adsorbate cyclo[CH2CH2CHCHCH2CHCHCH] on an IrAl(110) slab with Al and Ir both in the terminating layer by rev-vdW-DF2 -> net Bader charge on the adsorbate -0.84 e, work function change on adsorption (one adsorbate per 1.02 nm²) -1.18 eV, highest harmonic wavenumber of the adsorbate 2990 cm-1
gaseous SiH2(NiPr2), name: (diisopropylamido)dihydridosilicon by ωB97X-D3(BJ) -> Si-H distance (center to ligand) 1.496 Å, Si-N distance 1.722 Å, H-Si-H angle 110 degrees, smallest H-Si-N angle 107 degrees, largest H-Si-N angle 109 degrees
Ti-site Al in the TiN(111)/o-phase Hf0.5Zr0.5O2/TiN(111) capacitor enriched in O by 5.6 atoms/nm², electrode termination layer at interface 1, bonded to 3 N and 3 O atoms, sheet density 6.3×10¹³/cm² by PBEsol (remark: one site in one model; the oxide holds a little charge at the Fermi level; only its sign was checked against measurements) -> shift of the electron barrier (positive if the effective work function rises) -0.02 eV
cubic CoSi2 (Fm-3m), unsupported 0.71-nm-thick nanosheet with (100) faces, made, 5 atomic layers, Si-terminated on both sides, T = 300 K, transport along [011] by RPBE on rescaled r2SCAN geometries (remark: not checked against measurements) -> ballistic conductance per width (Fermi level shifted by -0.2 eV) 9.09 G₀/nm, ballistic conductance per width (Fermi level shifted by -0.1 eV) 7.35 G₀/nm, ballistic conductance per width (Fermi level shifted by +0.1 eV) 6.28 G₀/nm, ballistic conductance per width (Fermi level shifted by +0.2 eV) 6.74 G₀/nm